Calculated properties

Compound, Symmetry, System, Method, Remark, Result
WMoS₄, #187, "biaxial ε∥ = +1.5%, (0001) plane", PBE+D3(BJ), -, elastic strain energy 6.927 meV atom⁻¹; direction-averaged in-plane stress σip (positive for tension) 4.153 GPa
Zr3Mo3C2N4, P-3m1, -, PBEsol, without LO-TO splitting, ω_max(Γ) 612 cm⁻¹